* diamond cubic Si (space group Fd-3m), Ta on Si's site, charge -1, spin 1, about Td symmetry, nucleus: Si with 4 Si at 2.35 to 2.36 Å, 7.72 Å from the atom with the most spin, mean of 12 alike: DD-PBE0 on HSE06 geometries (remark: the isotropic part lacks core polarization) isotropic ²⁹Si hyperfine coupling a -1.81 MHz, axial ²⁹Si hyperfine coupling b (A∥ = a + 2b) 0.07 MHz